With r2SCAN+rVV10, we obtain for free-standing 2H-WS2 monolayer with an adsorbed Cr atom (remark: not checked against measurements) a formation energy when neutral (from bcc Cr) of 2.70 eV.

Calculations on In_W in free-standing monolayer 2H-WSe2 with HSE06 (remark: a lower bound, as the guest's own compounds aren't counted; not checked against measurements) yield a formation energy when neutral (W-rich, with In from solid In) of 4.28 eV and a formation energy when neutral (Se-rich, with In from solid In) of 2.34 eV.

Calculations on Pt_S in free-standing monolayer 2H-MoS2 with rev-vdW-DF2 (remark: not checked against measurements) yield a formation energy when neutral (from fcc Pt and α-S) of 3.06 eV.

Calculations on Co_Te in free-standing monolayer 2H-MoTe2 with rev-vdW-DF2 (remark: not checked against measurements) yield a formation energy when neutral (from hcp Co and solid Te) of 3.07 eV.